Calculated properties

Formula & Symmetry & System & Functional & Cubic forces at classical thermal displacements percent of harmonic & Four phonon percent of heat carrying phonons scattering & Tunnelling percent of conductivity \\
\hline
tetragonal CdBaAsF & P4/nmm, tetragonal & at 300 K & r2SCAN & 23 & 7 & 3 \\
Zn2FeSbO6 & R3 & at 600 K & r2SCAN+U & 21 & 22 & 24 \\
tetragonal UBaP$_2$S$_8$ & P4$_2$/mbc, tetragonal & at 300 K & r2SCAN+rVV10 & 17 & 7 & 8 \\
cubic double perovskite strontium aluminum tantalate & - & at 300 K & r2SCAN & 12 & 16 & 8 \\